Calculations on a two-dimensional crystal of Pb2Sn2I7Br (strained +1% along both in-plane axes) with r2SCAN yield a strain energy of 0.754 meV atom⁻¹ and an avg. in-plane σ2D (tension > 0) of 0.201 N/m.
Calculations on K2OsCl5Br (I4mm, No. 107) ((001) in-plane biaxial strain of +1.5%) with PBE yield a volume per atom of 28.9 Å³/atom.
Calculations on RbCuTaN2 (P-4m2, No. 115) with RPBE (remark: doubtful: it includes the strain energy of another functional's geometry) yield a formation energy from the elements of -0.11 eV atom⁻¹.
With r2SCAN, we obtain for Ba2Sb2O5 (P21/c, No. 14) a volume per atom of 17.9 Å³/atom.
With r²SCANh, we obtain for LiNbO3 (P21/c, No. 14) (uniaxial [010] strain of +3%) a computed band gap Eg of 4.62 eV. As measured, unstrained LiNbO3 (trigonal, R3c) has a band gap of 4.2 eV (single crystal).
Calculations on rock-salt CsBr (Fm-3m) with PBE0@PBE yield a computed band gap Eg of 6.34 eV. Experimentally, CsBr (CsCl type, Pm-3m) has a band gap of 7.3 eV (mostly low-temperature values).
With HSEsol, we obtain for a two-dimensional crystal of NaSbSeTe (uniaxial ε = +1.2% along the shortest lattice translation) a VBM depth below vacuum of 4.97 eV.
With PBE, we obtain for α-quartz SiO2 (P3221) a G_VRH of 42.45 GPa and an E_Hill of 95.52 GPa. When it is measured, the shear modulus is 45 GPa (quartz, isotropic polycrystalline average) and the Young's modulus is 76 GPa (quartz, single crystal, whisker, along whisker axis).